Computed values

Task: estimate the DFT (r2SCAN) result for B11 TiAg.
Answer: percent change of axes for 1 percent of volume (a) 0.32 and percent change of axes for 1 percent of volume (c) 0.35